Calculated properties

product complex (PC) for RhF₆ + N₂H₄ → Rh(NH₂NH)F₅ + HF (protolysis, gas phase), quartet state
functional: PW6B95-D3(BJ)//ωB97X-D3(BJ)
remark: not checked against measurements
relative enthalpy ΔH at 298 K (isolated reactants taken as zero): -346.1 kJ/mol

gaseous (ethyldimethylamine)trihydridoaluminium (AlH3(NEtMe2)), Al atom (bonded to 3 H and N), molecule in isolation
functional: r²SCAN+rVV10
length of the Al–H bond: 1.60 angstrom
length of the Al–N bond: 2.05 angstrom

4H-SiC, interstitial boron (Bᵢ), total magnetic moment 0 μB for q = +3 and 1 μB for q = +2, metastable configuration at q = +2
functional: r2SCAN meta-GGA
remark: one vibration describes it poorly; such barriers missed their lab check, and real ones can be far lower
classical hole capture barrier at charge +2 from the configuration coordinate diagram: 0.00 eV

an isolated pair of neutral Cu and Ag atoms, lowest electronic state found, spin-unrestricted
functional: scalar-relativistic ωB97M-V
remark: unlike r2SCAN's
Nα − Nβ at R = 0.3 Å: 2
Nα − Nβ at R = 1 Å: 0.00

gaseous Ru(EtCp)Et(CO), name: carbonyl(ethyl)(ethylcyclopentadienyl)ruthenium
functional: binary-encounter-Bethe (BEB) theory on Hartree-Fock orbitals with an ωB97M-V threshold
remark: not checked against measurements; Hartree-Fock's electronic state may differ from DFT's
total electron-impact ionization cross section at 8 eV: 0.144 Å²
total electron-impact ionization cross section at 10 eV: 0.773 Å²
total electron-impact ionization cross section at 12 eV: 2.08 Å²
total electron-impact ionization cross section at 15 eV: 4.49 Å²
total electron-impact ionization cross section at 20 eV: 10.2 Å²
total electron-impact ionization cross section at 30 eV: 19.3 Å²

the gas-phase dissociative ionization e⁻ + WH2Cl3 → WHCl3 + H⁺ + 2 e⁻
functional: PBE0-D3(BJ)//ωB97X-D3(BJ)
remark: not checked against measurements; a structure keeps a stray imaginary mode
thermochemical threshold at 0 K: 15.77 eV

monoclinic HfO₂ (P2₁/c), interstitial carbon (Cᵢ), total magnetic moment 1 μB for q = +3 and 0 μB for q = +2, metastable configuration at q = +2
functional: DD-r²SCAN
remark: one charge is never the lowest (negative U)
(3+/2+) charge transition level above the VBM: 2.90 eV
(3+/2+) charge transition level below the CBM: 3.68 eV

bare Cu(111), reaction MoO2Cl* → MoO2* + Cl* (further dissociation; following MoO2Cl2 → MoO2Cl* + Cl*; the grafted Mo is bonded to three Cu of the surface), 0.88 nm² cell
functional: r²SCAN+rVV10
remark: not checked against measurements
E_rxn: 0.78 eV

otherwise bare GaN(101̄0), reaction In(CH3)3(g) + NH2* → NH(In(CH3)2)* + CH4(g) (exchange with a surface group; the two bonds swap partners) at a surface Ga atom, H on an adjacent N, 1.32 nm² surface cell
functional: transition-state theory on HSE06-D3(BJ)//r²SCAN+rVV10
remark: not checked against measurements; a lower path may exist; other bonds change too
common logarithm of the barrier-crossing frequency per free site, in s⁻¹, from the gas at 1 Torr and 700 °C: -0.9
common logarithm of the barrier-crossing frequency per free site, in s⁻¹, from the gas at 1 Torr and 900 °C: -0.9
common logarithm of the barrier-crossing frequency per free site, in s⁻¹, from the gas at 1 Torr and 1100 °C: -0.8

amorphous SiO₂ functionalized with 4.1 Si-CH₃ groups per square nanometer, reaction MoCl5 → MoCl4(CH3)* + Cl* (in which the surface's Si-C bond parts, with what it took from the surface in brackets), lateral cell area: 1.45 nm²
functional: r²SCAN+rVV10
remark: not checked against measurements; may include the release of crowding strain; one patch of a glass that a learned potential made; the slab may have a lower form
reaction energy from the separated reactants to the adsorbed products: -0.47 eV

gas-phase reaction Ru(cyclo[CHCHCHCHN])(EtCp) + Si(NH2)4 → Ru(NHSi(NH2)3)(EtCp) + cyclo[CHCHCHCHNH], second reactant: a molecular model of an amino group; surface modeled: silicon nitride
functional: r²SCAN-D4//ωB97X-D3(BJ)
remark: not checked against measurements; the new group bends back onto the metal, which a surface may not allow
reaction enthalpy ΔHr (298 K): 98.8 kJ/mol

single Ta atom on freestanding pristine hexagonal bilayer SiO₂
functional: HSE06+rVV10 on r²SCAN+rVV10 geometries
remark: the same calculation in r2SCAN+rVV10 missed its lab check; a lower path may be missing
ΔETS for atom permeation, referenced to the gas-phase atom: 0.61 eV

gaseous WOF4(OH2)
functional: PBE0-D3(BJ)
shortest W-O distance, centre to ligand: 1.670 angstrom
max. W-O bond length (central atom to ligand): 2.393 angstrom
W-F bond length (central atom to ligand): 1.857 angstrom
central W atomic charge from intrinsic atomic orbitals: 2.26 e
Bader charge of the central W atom: 3.31 e

acetic acid adsorbed on TiN(111), with a full layer of O in the places of the next N, non-dissociative adsorption, θ = 1.08 nm⁻²
functional: RPA@PBEsol//r²SCAN+rVV10
remark: not checked against measurements; an idealized termination; at best metastable, as a reacted form is lower in r2SCAN+rVV10; a bond of the surface opens
binding energy to the surface (negative if bound): -0.57 eV

Ca-doped polar orthorhombic ZrO₂ (Pca2₁) with Ca on 9.38% of cation sites and charge-compensating vacancies on 4.69% of O sites, zero stress, single Zr₂₉Ca₃O₆₁ SQS, single domain, axis 1 ∥ long axis, axis 3 ∥ P (fluorite reference)
functional: r²SCAN+rVV10
remark: not checked against measurements; the polar phase is strongly distorted; uncertain, as one strain is very soft
d31 piezoelectric coefficient: 0.5 pm/V
d32 piezoelectric coefficient: -2.5 pm/V
d15 piezoelectric coefficient: 0.9 pm/V
d24 piezoelectric coefficient: 12.8 pm/V

amorphous In-Ga-Zn-O (In:Ga:Zn = 4:2:3), O atom (bonded to 2 In and 2 Zn; 3.70 Å from the defect) at an O vacancy holding two H (charge 0; as two H on metals; the missing O was bonded to 3 In and 1 Zn; nearest metals Zn at 2.1 Å, In at 2.2 Å, In at 2.3 Å, In at 2.5 Å and Zn at 3.1 Å)
functional: r2SCAN meta-GGA
remark: such values missed their lab check; a learned potential made the glass
C_Q (e²qQ/h) of ¹⁷O: 3.24 MHz
electric field gradient asymmetry parameter: 0.71